First-principles data

| Crystal | Space group | System | Functional | on-site spring constant k$_{min}$ of scandium in the most compliant direction [eV/Å²] | Intermediate principal on-site spring constant k$_{mid}$ of scandium [eV/Å²] | Largest eigenvalue of the on-site force-constant matrix of Sc [eV/Å²] |
|---|---|---|---|---|---|---|
| ZnO (zinc(II) oxide) | - | Sc$_{\mathrm{Zn}}$ center, charge state +1 | PBEsol | 17.4 | 20.4 | 20.4 |
| ZnInGaO$_{4}$ (indium gallium zinc oxide) | R3m, no. 160 | Sc$_{\mathrm{Zn}}$ center, ordered approximant, net defect charge +1 e | r2SCAN | 19.4 | 20.1 | 20.1 |